Simulation summary

Calculations on NiAs-type niobium monosulfide (space group #194) (+2% axial strain in the [1-100] direction) with PBEsol yield a D(E) averaged from about 0.2 eV below to about 0.2 eV above EF of 0.641 states/eV per atom, a mean Fermi velocity ⟨vF⟩ of 5.264 10⁵ m/s, an E_strained − E_unstrained of 2.663 meV per atom and an axial stress under uniaxial loading (tensile positive) of 3.233 GPa.
With SCAN, we obtain for intermetallic TaAu2 (space group #191) a computed band gap of 0.00 eV.
With HISS, we obtain for the barium rhodium antimonide BaRh2Sb2 (space group #139) (remark: without LO-TO splitting) a top zone-centre optical mode of 236 1/cm.
With r²SCAN, we obtain for intermetallic Mn3Fe5 (space group #155) a D(E) averaged from about 0.4 eV below to about 0.4 eV above EF of 0.774 states/eV per atom, a spin polarisation in the vicinity of the Fermi level of -55.61 %, a highest Γ-point phonon frequency of the simulation cell of 370.9 1/cm and a highest spin moment of any atom of 3.506 μB.